First-principles data

Task: estimate the r2SCAN+rVV10 result for CsZnAs (P6̄m2).
Answer: CBM effective mass 0.11 m₀

Task: estimate the r2SCAN+rVV10 result for C₆H₂CdN₂O₄ (P2₁/c).
Answer: CBM effective mass 6.80 m₀

Q: What does r²SCAN give for Zr₃O₃N₂ (Cmcm)?
A: The CBM effective mass is 0.98 m₀.

Q: What does r²SCAN give for PbYbF₆ (C2/m)?
A: The CBM effective mass is 7.90 m₀.